Computed values

Formula  Case  Theory  Remark  Result
hydroxylated hexagonal La2O3(0001) surface at a coverage of 10.0 OH nm⁻²  C atom (in C7H12NOZr; bonded to 3 H and N; one of 2 alike) of the adsorbed product of the step O-Zr(C5H5)(NMe2)2* + H2O → O-Zr(C5H5)(NMe2)(OH)* + HNMe2 (earlier: ZrCp(NMe2)3 binds at O-H and loses NMe2 as HNMe2), adsorption density 0.83 nm⁻²  r2SCAN ΔSCF on r2SCAN+rVV10 geometries  not checked against measurements; one of several forms of this termination; the surface is metastable, as it has a lower form; the product may have lower forms  initial-state part of the C 1s shift (relative to C bonded to 3 H and N in gaseous ZrCp(NMe2)3) -0.71 eV
cubic diamond (C)  Ni_i, defect charge +1, spin moment 1 μB, phonon-electron scattering not included  r2SCAN + T-matrix and Boltzmann transport  this method missed its lab check on dopants that give free carriers; leaves out scattering by the defect's spin or reorientation; may not be converged in the phonon mesh; rough, as its electronic state depends on the k-points; rough, as an atom is too loosely held to be harmonic  defect concentration nd that lowers κL by 10% at 300 K 8.2e+17 cm^-3; defect concentration nd that lowers κL by 50% at 300 K 1e+19 cm^-3
O_i near SiO2/4H-SiC on the polar (0001) and (0001̄) faces (model 3)  d = 2.8 Å into a-SiO2, interface 1 (4H-SiC Si face, (0001)), 2Si bonded at charge 0, 2Si bonded at charge -2  hybrid DFT (HSE06)  one site in one model; this method missed its lab check; includes rebonding  optical transition level for charge -2 → -1 above EV of 4H-SiC 0.37 eV; E(q = -1, geometry of q = -2) − E(q = -1, relaxed geometry) 1.63 eV; mass-weighted displacement ΔQ between charge states -1 and -2 7.4 amu^½ Å
reaction CNH* → NH* + C* on Al-terminated D023-ZrAl3(110)  -  rev-vdW-DF2  not checked against measurements  ΔE of reaction with adsorbates at infinite separation -1.04 eV
hydrogen-terminated Ge(001)-2×1 surface  reaction SnH4(g) + H* → SnH3* + H2(g) (exchange with a surface group; the two bonds swap partners) at a surface Ge atom, surface supercell of 2.56 nm²  RPBE//r2SCAN+rVV10  not checked against measurements  activation barrier from the adsorbed state 1.50 eV; apparent activation energy (TS relative to the separated reactants) 1.71 eV; activation energy of the reverse reaction starting from the adsorbed products 2.14 eV; overall reaction barrier, maximum energy rise from any state to a subsequent state, including product desorption 1.71 eV
h-BN  Mg_B–Si_B complex, 0 charge state, lattice parameters fixed at experimental values  DFT (r2SCAN)  such values missed their lab check  N 1s binding energy shift relative to defect-free bulk in the initial-state approximation (single atom 1.1 Å from the defect centre) -1.83 eV; N 1s binding energy shift relative to defect-free bulk in the initial-state approximation (single atom 2.0 Å from the defect centre) -0.11 eV; N 1s binding energy shift relative to defect-free bulk in the initial-state approximation (single atom 2.1 Å from the defect centre) -2.33 eV; N 1s binding energy shift relative to defect-free bulk in the initial-state approximation (single atom 2.7 Å from the defect centre) -0.07 eV; N 1s binding energy shift relative to defect-free bulk in the initial-state approximation (single atom 2.9 Å from the defect centre) -2.46 eV; N 1s binding energy shift relative to defect-free bulk in the initial-state approximation (single atom 3.1 Å from the defect centre) 1.75 eV
a-SiC:H with 42 at.% H (modeled as Si40C44H60)  reaction Si-CH3 + H2S → Si-SH + CH4 of one molecule with one Si-CH3 bond, for cleavage of one typical Si–C bond of length 1.88 Å, Si center bound to 4 C, departing C bound to 3 H and 1 Si, angles at C of 106°, 108° and 120° to the bond  r2SCAN on r2SCAN+rVV10 geometries  barely checked against measurements; the glass is a bond-switching model; probably about 0.2 eV too low, to judge by coupled cluster on molecules  TS energy (relative to the isolated molecule and bare glass) 2.53 eV; activation barrier ΔE‡ referenced to the molecule's most stable precursor state at the bond 1.70 eV
β-Si3N4  Al_Si–B_Si complex, ground-state structure at each charge state q  hybrid DFT (HSE06)  the pair may not be bound; not checked against measurements  ΔV_rel (q = -2, EF = EV) -2.0 Å^3; ΔV_rel (q = -2, EF = EC) -6.4 Å^3; rate of change of the formation energy with equibiaxial tensile strain in (001), charge -2, Fermi level at the top of the valence band 76 meV/%; lowest slope of formation energy vs. tensile strain among defect orientations, uniaxial stress along [100], charge -2, Fermi level at the valence band maximum 1 meV/%; max. dE_f/dε over orientations (uniaxial stress ∥ [100], tensile ε > 0, q = -2, EF = E_VBM) 40 meV/%